- Zr3GaC2 (space group P63/mmc, No. 194), neutral native zirconium interstitial, supercell size: 36 atoms: DFT-LDA DOS within ~0.4 eV of EF 0.278 states/eV per atom
- Zr2MnZn (space group P4/mmm, No. 123), neutral manganese vacancy, supercell size: 32 atoms: BLYP DOS within ~0.4 eV of EF 0.869 states/eV per atom